Simulation summary

r²SCAN+rVV10 predicts that the etch step (*C)3CH + H2O(g) + H2O(g) → (*C)3C(OH) + H2(g) + H2O(g) (H2O replacing H, with a second H2O as the proton's relay) on diamond(111) fully capped with H (one H per top C, 1.0 ML) (0.88 nm² surface cell) has a r(C–O) (newly formed bond, product) of 1.44 angstrom.
rev-vdW-DF2 gives the activated complex for fluorine diffusion into the (100) face of rhodium (adsorbed F at 10.4 nm⁻² (6/cell), least-bound atom only, rest left on the surface, connecting its best site in the top 2.15 Å with its best site 2.15–4.3 Å into the slab) (remark: the saddle leads to a state with a displaced host atom; the saddle leads to a state with another adatom moved) a maximum host displacement Δr_max due to all F atoms in the cell of 1.51 angstrom and a substrate deformation energy per supercell caused by all its F atoms of 4.85 eV.
rev-vdW-DF2 predicts that CHOH adsorbed on Ru(0001) precovered with 1.3 (Cp) per nm² (1.59 nm² cell) (remark: an adsorbed state may be short-lived) has a q_Bader(ads) of -0.45 e, a change in surface work function after adsorption of -0.14 eV and a top harmonic vibrational frequency of the adsorbed species of 3487 1/cm.
optB88-vdW//rev-vdW-DF2 predicts that the reaction Al(CH3)3* → Al(CH3)2* + CH3* on Al/Ni-terminated NiAl(110) precovered with 1.2 dmap per nm² (1.64 nm² cell, dmap: 1-dimethylamino-2-propoxide) (remark: the same calculation in rev-vdW-DF2 missed its lab check on clean surfaces' barriers; counts from the reactant's rearranged layer; the top may be too high, as its layer is in a higher form than the reactant's; the search may have missed a lower arrangement of the layer; it binds differently on the clean surface; the clean surface's cell may differ in width) has a ΔΔE_TS (covered − clean, each vs. gas phase) of 0.16 eV.
ωB97M-V/C-PCM//B3LYP-D4 predicts that the aqueous cleavage of the Si-Si bond of SiH3-SiH3 (a cluster model of silicon) by NH3 (3 further explicit waters, etchant at 1 mol/L, direct path with no adduct) (remark: this method missed its lab check; no saddle was found, so a constrained structure stands in for it) has a free energy of the second transition state (formation of the Si–O bond) relative to the isolated reactants at 25 °C of 145.2 kJ/mol.
optB88-vdW on rev-vdW-DF2 geometries predicts that an ordered monolayer of the thiol C12H26S (R-SH → RS* + ½ H2, R = dodecyl) on pristine RuAl(110) (3.99 molecules/nm², 1 per cell) (remark: this kind of calculation missed its lab check; r2SCAN+rVV10's magnetism here may be an artefact; such changes were mostly too negative; noisy by about 0.05 eV) has a change in work function after coating (Δφ) of -1.21 eV.
HSE06 on r²SCAN geometries predicts that Zn2SnO4 (P4122) with 12.5% of the Zn sites occupied by Si (3.1×10²¹ cm⁻³) (ordered array of neutral impurities, 4 nearest-neighbor O, pure host's r2SCAN lattice, local symmetry 1, spin-orbit coupling neglected) (remark: not checked against measurements; the host is distorted throughout the cell) has a computed gap between occupied and unoccupied bands of the doped supercell at the sampled k-points of 1.258 eV.
RPBE//rev-vdW-DF2 predicts that SiH2CH3 on Co/Si-terminated CoSi(100) with preadsorbed Cp (1.9 nm⁻²) (surface cell area 1.56 nm²) (remark: the same calculation in rev-vdW-DF2 missed its lab check on clean surfaces) has a formation energy (gas-phase references: CH4, SiH4, H2) of -0.21 eV.
DD-PBE0 on HSE06 geometries predicts that the (Sc_Ga–N_i) defect complex in gallium nitride (charge +2, spin 1/2, about Cs symmetry, nucleus: Sc with 6 N at 2.02 to 2.40 Å, part of the defect, 2.36 Å from the atom with the most spin) (remark: not checked against measurements) has an eQV_zz/h at the ⁴⁵Sc nucleus of -46.8 MHz.
HSE06 on r²SCAN geometries predicts that a Zn atom (bonded to 4 O; 2.35 Å from the defect) at interstitial H (charge -1; as a hydroxyl; nearest metals Zn at 2.3 Å, Zn at 2.5 Å, Zn at 2.8 Å, Zn at 3.0 Å and Zn at 3.4 Å) in a-Ga-Zn-O (cation ratio Ga:Zn = 1:5) (remark: such values missed their lab check; a learned potential made the glass; metals trap two of the electrons, and in HSE06 such forms are almost never as stable as charge +1; includes a lasting rearrangement of the glass) has a ⁶⁷Zn NQCC (C_Q) of 32.4 MHz.
HSE06 on r²SCAN geometries gives a Zn atom (neighbours O at 1.89, 2.01 and 2.46 Å; nearest metal Zn at 2.87 Å; 1.51 Å from the defect) with the most spin in its sphere at an O vacancy with one H 2.2 Å away (charge 0; as H on metal; the missing O was bonded to 4 Zn; the metals nearest to the vacant site are Zn at 1.5 Å, Zn at 2.3 Å, Zn at 2.9 Å, Zn at 3.1 Å and Zn at 3.2 Å) in amorphous In-Ga-Zn-O (In:Ga:Zn = 1:1:4) (remark: a learned potential made the glass; it may ionize in a larger cell; this form is never the stable one in HSE06) a s-projected atomic spin population (PAW sphere) of 0.129 electrons, a p contribution to the atom's net spin in its projector augmented-wave (PAW) sphere of 0.061 electrons and a d contribution to the atomic spin moment inside the PAW sphere of -0.001 electrons.
r²SCAN gives an O atom (bonded to 4 In; 2.63 Å from the defect) at an O vacancy (charge +2; the missing O was bonded to 3 In and 1 Zn; nearest metals In at 2.2 Å, In at 2.3 Å, Zn at 2.7 Å, In at 2.7 Å and In at 3.4 Å) in a-In-Zn-O (cation ratio In:Zn = 5:1) (remark: not checked against measurements; a learned potential made the glass; without the cell's charged background, about 0.2 eV higher per unit of positive charge; with the core hole its sign may differ) an O 1s BE shift (initial state only) vs. mean O BE of the defect-free film of 0.36 eV and an initial-state O 1s core-level binding energy shift relative to the same atom in the defect-free structure of -0.07 eV.
r²SCAN predicts that an In atom (bonded to 6 O; 3.66 Å from the defect) at interstitial H (charge -1; as H on metal; nearest metals In at 1.7 Å, In at 3.1 Å, In at 3.1 Å, In at 3.2 Å and In at 3.5 Å) in In2O3 (amorphous) (remark: such values missed their lab check, which had only other elements; a learned potential made the glass; usually not the lowest form at this charge; includes a lasting rearrangement of the glass) has a C_Q(¹¹⁵In) of 174 MHz and a quadrupolar asymmetry parameter η_Q of 0.24.
rev-vdW-DF2 gives Al(CH3)2Cl adsorbed on the I-precovered (5.2 nm⁻²), Al/Sc-terminated Al3Sc(111) surface (surface cell area 1.16 nm²) (remark: the layer rearranges into a higher form than its reference, and a lower one may exist) a q_Bader(ads) of -0.05 e, a change in surface work function after adsorption of -0.01 eV and a top harmonic vibrational frequency of the adsorbed species of 3018 1/cm.
HSE06 ΔSCF on r²SCAN geometries predicts that a metal with a share of the trapped electrons at an O vacancy (charge 0) in amorphous In-Zn oxide (In:Zn = 1:5) (remark: not checked against measurements; a learned potential made the glass; some sites may ionize in a larger cell; some sites include a lasting rearrangement of the glass) has an average Zn 2p binding energy shift for 29 sites occupied by Zn, with respect to the Zn average in the defect-free film of 0.02 eV, a lowest shift in Zn 2p core-electron binding energy (ΔCEBE) among 29 zinc sites, measured from the zinc mean in the defect-free film of -0.65 eV, a XPS binding-energy shift of Zn 2p from the zinc average in the defect-free film (highest value among 29 sites where the probed atom is Zn) of 0.73 eV, a Zn 2p binding energy shift scatter (1σ, 29 sites where the selected atom is Zn) of 0.34 eV, a Zn 2p ⟨ΔE_b⟩ over the 4 sites with bonds to 2 O (zero at the mean Zn binding energy of the film without defects) of 0.55 eV and a Zn 2p ⟨ΔE_b⟩ over the 25 sites with bonds to 3 O (zero at the mean Zn binding energy of the film without defects) of -0.06 eV.
HSE predicts that the (C_O–K_i) defect complex in low quartz (silica) (charge +1, spin 1, about C1 symmetry, nucleus: Si with 3 O at 1.59 to 1.63 Å and 1 C at 1.82 Å, 1.82 Å from the atom with the most spin) (remark: the isotropic part lacks core polarization) has a ²⁹Si A-tensor principal component of least magnitude of 28.4 MHz, a ²⁹Si A-tensor principal component of second-largest magnitude of 30.0 MHz and a silicon-29 hyperfine interaction along the principal axis of strongest coupling of 33.9 MHz.
rev-vdW-DF2 predicts that Al(C2H5)3Cl* → Al(C2H5)3* + Cl* on Al/Cu-terminated θ-CuAl2(101) (remark: this method missed its lab check; only an estimate, as no saddle converged) has an activation barrier relative to the adsorbed reactant of 0.28 eV.
r²SCAN predicts that the (10-10) surface plane of trigonal Ni2Al3 (space group No. 164) (D513 structure, 17.3 Å slab, relaxed in the 1×1 cell, cut between atomic planes 1.16 Å apart, with Al outermost on one side and Ni and Al on the other, on the side cut with Al outermost, for the Ni atom 2.20 Å below the outermost atom) has a z − z_bulk (z along the outward surface normal) of 0.04 angstrom, an in-plane displacement from the bulk position of 0.02 angstrom, a net Bader charge of -2.54 e and a d_min(Ni-Al) of 2.425 angstrom.
GGA-PBEsol gives amorphous Ta60Ti15N25 (melt-quenched) (remark: a learned potential made the glass) a density of 13.6 g/cc.
ωB97M-V/SMD//B3LYP-D4 gives aqueous-phase Si–H scission by HF2⁻ in the SiH(SiH3)2-H cluster model of Si (1 explicit waters beyond the reactants, c(etchant) = 1 mol/L, associative) (remark: this method missed its lab check; the change with temperature is unreliable; rough, as its top isn't a saddle; with so few waters the barrier may be far off) a lg(k/s⁻¹) per bond from Eyring theory at 80 °C and c(etchant) = 1 mol/L of -0.1.
RPBE on r²SCAN+rVV10 geometries gives a w-Al0.67Sc0.33N(0001) capacitor (Mo(110) electrodes, shorted, V = 0) (8 cation planes thick, ordered alloy with zigzag chains of the rarer cation, bcc Mo strained to fit the film, single domain, with 1/3 F added for each outermost cation at its top interface, polarized toward the top interface) (remark: not checked against measurements; includes any change in the interface's reconstruction) an energy change from the stoichiometric interface (relative to F2 at 0 K, uncorrected) of -3.21 eV per F added.
r²SCAN ΔSCF on r²SCAN+rVV10 geometries predicts that a surface O atom (bonded to 3 Zr, and to Si of the adsorbate; 1.1 Å below the adsorbate-free surface's top heavy atom) beside intact adsorbed SiH2(NHtBu)2 on surface-hydroxylated m-ZrO2(-111) (4.5 OH_br/nm²) (surface concentration Γ = 0.75 nm⁻²) (remark: its lab check passed, but had no case like this; a bond of the surface opens) has an O 1s binding energy (referenced to the vacuum level of the adsorbate-free surface, calibrated to one measured line) of 535.29 eV, a binding energy offset of the oxygen 1s photoemission peak from the substrate's own peak of 0.63 eV, an O 1s BE shift from the substrate line (initial-state part only) of 0.28 eV and a final-state component of the O 1s CLS (referenced to the substrate line) of 0.35 eV.
r²SCAN+rVV10 gives the band of the rock of CH2 bonded to C and N (mixed with the rock of CH3 bonded to C; one mode per cell) at the reacting site after the step N-H* + Hf(NEtMe)4 → N-Hf(NEtMe)3* + HNEtMe on Si(100)-(2×1), with one NH2 and one H on each dimer, and every NH2 on the same side of the row (1.2 nm² cell) (remark: the product may have lower forms) a participation of the named motion in the band of 46 %.
transition-state theory on rev-vdW-DF2//r²SCAN+rVV10 gives the etch step (*N)(*O)2SiF + H2O(g) → (*N)(*O)SiF(OH) + *OH (H2O breaking the Si-O back bond) on a-Si2N2O with coverages of 1.7 nm⁻² for NH2, 3.4 nm⁻² for OH and 3.4 nm⁻² for NH (at the reacting Si, whose initial neighbours F, O, O and N sit at 1.59, 1.62, 1.62 and 1.70 Å, with cleavage of the 1.62 Å bond, lateral cell area 1.18 nm²) (remark: r2SCAN+rVV10 missed its lab check on barriers; its edge-sharing tetrahedra may be unusually reactive; one patch of a glass that a learned potential made; one site of one small amorphous model; the surface is metastable, as it has a lower form) a log10 reaction rate (s⁻¹ per free site, from gas, 1 Torr, 250 °C) of -4.5, a log10 reaction rate (s⁻¹ per free site, from gas, 1 Torr, 600 °C) of -1.8, a log10 of the forward rate constant (s⁻¹) at 25 °C, starting from the adsorbed reactant of -11.0, a log10 of the forward rate constant (s⁻¹) at 250 °C, starting from the adsorbed reactant of -0.8 and a log10 of the forward rate constant (s⁻¹) at 600 °C, starting from the adsorbed reactant of 4.6.